Calculated properties

compound & space group & theory & energy width ΔE of the hyperbolic window [eV] & average imaginary part of the interband relative permittivity (800–2500 nm) \\
\hline
Sc4RhAu2Zn & No. 166 & DFT-r2SCAN & 0.00 & 25 \\
NiPd2Bi4 & C2/m & DFT-r2SCAN & 0.00 & 60 \\
La3Ag4Zn4 & No. 71 & DFT-r2SCAN & 0.00 & 47 \\
Y3Ni4Si4 & No. 71 & DFT-r2SCAN & 0.00 & 35 \\